At the PBEsol level, a neutral Si vacancy (next to 4 Si) in Si4Ge3Sn [P3m1] (32-atom cell, from the pure elements) shows a formation energy of 2.35 eV. According to PET-MAD-S 1.6+D3(BJ) (machine-learned potential), a neutral Se vacancy (site 2 of 3) in BiSb3Se3Te3 [Cm] (30-atom cell, from the pure elements) has a formation energy of 1.78 eV. At the LDA level, a neutral P vacancy (next to 1 Ga and 3 In) in GaIn2P2As [P3m1] (24-atom cell, from the pure elements) (remark: doubtful) shows a formation energy of 2.53 eV. According to SevenNet-l3i5 (machine-learned potential), a neutral Se vacancy in Se [P3121] (27-atom cell, from the pure elements) (remark: doubtful: it includes the strain energy of another functional's geometry) has a formation energy of 0.63 eV. At the EAM (force field) level, the neutral Alᵢ defect in hexagonal close-packed Al (72-atom supercell, referenced to the pure elements) shows a formation energy of 1.95 eV. At the PBEsol level, the neutral As_Tl defect (next to 1 As and 3 P) in Al3 As2 P3 Sb1 Tl3 [P31m, no. 157] (36-atom supercell, referenced to the pure elements) shows a formation energy of 0.71 eV. At the revPBE level, the neutral V_Ga defect (site 2 of 3) in ordered Ga₀.₅Al₀.₅As [P1, no. 1] (24-atom supercell, referenced to the pure elements) (remark: doubtful: it includes the strain energy of another functional's geometry) shows a formation energy of 2.46 eV. According to PBE, a neutral As vacancy in LiGaAsI [R3m] (28-atom cell, from the pure elements) has a formation energy of 2.69 eV. At the r2SCAN level, the neutral Pt_Se defect in Pt2 Se6 Sn1 [R3̄, no. 148] (36-atom supercell, referenced to the pure elements) (remark: doubtful: it includes the strain energy of another functional's geometry) shows a formation energy of 0.85 eV. According to r2SCAN+D3(BJ), a neutral Si vacancy (site 3 of 4) in SnSi4C3Ge2 [Cm] (30-atom cell, from the pure elements) (remark: doubtful: it includes the strain energy of another functional's geometry) has a formation energy of 4.69 eV. At the PBEsol level, the neutral Pt_Al defect (13-fold site) in Al4 Ni3 Pt1 [P4/mmm, no. 123] (32-atom supercell, referenced to the pure elements) shows a formation energy of 0.82 eV. According to revPBE, the neutral V_Sn defect in ordered Sn₀.₂₅Ge₀.₇₅ [P6₃mc, no. 186] (32-atom supercell, Sn-rich conditions) (remark: doubtful: it includes the strain energy of another functional's geometry) has a formation energy of 1.70 eV. According to PET-OMat-S (machine-learned potential), the neutral Asᵢ defect in Al5 As6 Ga1 [C2/m, no. 12] (36-atom supercell, referenced to the pure elements) has a formation energy of 1.05 eV. According to revPBE, the neutral V_Mo defect in Mo1 Ni1 P1 [P6̄2m, no. 189] (27-atom supercell, referenced to the pure elements) (remark: doubtful: it includes the strain energy of another functional's geometry) has a formation energy of 0.29 eV. At the PBEsol level, the neutral In_As defect (next to 3 Al and 1 In) in Al1 As5 Ga1 In3 [Cm, no. 8] (30-atom supercell, referenced to the pure elements) (remark: doubtful) shows a formation energy of 2.53 eV. According to PET-OMAD-S (machine-learned potential), the neutral Inᵢ defect in ordered In₁.₅Ga₀.₅O₃ [R3, no. 146] (40-atom supercell, referenced to the pure elements) has a formation energy of 5.09 eV. At the PBE level, a neutral As-on-Ga antisite (next to 3 As and 1 Sb) in Ga3AsSb2 [P3m1] (24-atom cell, from the pure elements) shows a formation energy of 1.44 eV. According to r2SCAN, a neutral vanadium antisite on the phosphorus site (site 2 of 4) in O14 P4 Ti1 V1 [P1, no. 1] (40-atom supercell, referenced to the pure elements) (remark: doubtful: it includes the strain energy of another functional's geometry) has a formation energy of -0.18 eV. According to r2SCAN, the neutral V_S defect (site 2 of 3) in ordered ZnS₀.₇₅Se₀.₂₅ [P3m1, no. 156] (32-atom supercell, referenced to the pure elements) has a formation energy of 4.19 eV. At the WC level, a neutral Ge-on-Si antisite (next to 1 Ge, 4 Si and 5 W) in W2GeSi3 [P2/m] (24-atom cell, from the pure elements) (remark: doubtful: it includes the strain energy of another functional's geometry) shows a formation energy of 0.83 eV. According to MACE-MPA-0 (machine-learned potential), the neutral Sn_Ge defect (site 2 of 4) in Ge4 Se1 Sn1 Te4 [Cm, no. 8] (30-atom supercell, referenced to the pure elements) (remark: doubtful: it includes the strain energy of another functional's geometry) has a formation energy of -0.23 eV. According to PBEsol, the neutral V_Ga defect in Ga1 In2 N3 [Imm2, no. 44] (30-atom supercell, referenced to the pure elements) has a formation energy of 7.53 eV. At the PBE+D3(BJ) level, the neutral V_As defect (site 4 of 8) in As4 P1 [Cm, no. 8] (30-atom supercell, P-rich conditions) shows a formation energy of 1.79 eV. According to MACE-MPA-0 (machine-learned potential), a neutral Ge interstitial in SnGePAs [Cm] (36-atom cell, from the pure elements) has a formation energy of 1.38 eV. According to SevenNet-0 (machine-learned potential), the neutral V_O defect (next to 2 Cd and 4 Mg) in Cd1 Mg2 O4 Zn1 [P4/mmm, no. 123] (32-atom supercell, referenced to the pure elements) has a formation energy of 4.67 eV. At the LDA level, the neutral Nbᵢ defect in Nb1 O4 Zr1 [P4̄m2, no. 115] (-2.4% biaxial (001) strain, 24-atom supercell, elemental reference states) (remark: doubtful: it includes the strain energy of another functional's geometry) shows a formation energy of 3.20 eV. At the PBE level, the neutral V_W defect in alpha-WO₃ [P4/nmm, no. 129] (32-atom supercell, W-rich conditions) shows a formation energy of 18.33 eV. According to PBEsol, the neutral Gaᵢ defect in Ga3 Hf5 [P6₃/mcm, no. 193] (32-atom supercell, Ga-rich conditions) has a formation energy of 0.09 eV. According to r2SCAN, the neutral Pd_Fe defect in Fe1 Pd1 Si4 [R3̄m, no. 166] (24-atom supercell, referenced to the pure elements) has a formation energy of 0.41 eV. At the PBEsol level, the neutral V_O defect (site 1 of 3) in ordered Ta₀.₂₅Nb₀.₇₅O₂ [Cmmm, no. 65] (24-atom supercell, referenced to the pure elements) shows a formation energy of 5.80 eV. At the PBE+D3(BJ) level, a neutral W-on-Mo antisite in WMoSe4 [P-6m2] (24-atom cell, from the pure elements) shows a formation energy of 0.35 eV. According to PET-OMat-S (machine-learned potential), the neutral Al_Y defect (site 1 of 2) in Al1 O3 Y1 [R3, no. 146] (40-atom supercell, referenced to the pure elements) has a formation energy of 3.21 eV.